Simulation summary

Compound; Space group; Case; Functional; Remark; Result
Y5S6; C2/m; neutral H interstitial, 33-atom cell; DFT-r2SCAN; -; density of states within about 0.4 eV of the Fermi level 0.316 states/eV per atom
Cs2UI6; Fm-3m; -; DFT-PBEsol; -; net magnetic moment 0.22 μB/atom
Mg2CdZn3S6; Cm; -; BEEF-vdW; -; "computed widest gap near the Fermi level 2.308 eV; computed gap between filled and empty levels 2.308 eV"
Na2CdSnS4(100); I-4; 9.7 Å thick layer; DFT-r2SCAN; -; ionization energy 5.88 eV
wolframite-type NiWO4(010); -; 11.2 Å thick layer; DFT-r2SCAN; not the ground state; electron affinity 6.12 eV
ordered ZrS0.5Se1.5; Pmn21; sheet, 1L nanosheet; r2SCAN+D3(BJ); -; electron affinity 5.17 eV
SrMgIn3; F222; -; DFT-r2SCAN; -; "density of states within about 0.4 eV of the Fermi level 0.255 states/eV per atom; shear modulus (Hill average) 28.82 GPa; Young's modulus (Hill average) 70.43 GPa; Poisson's ratio (Hill average) 0.222; longitudinal speed of sound in a polycrystal 3.856 km/s; transverse speed of sound in a polycrystal 2.305 km/s"
Zr2PtSi2(100); Immm; 5.7 Å thick layer; DFT-HSE06; doubtful: it includes the strain energy of another functional's geometry; surface energy 2.34 J/m2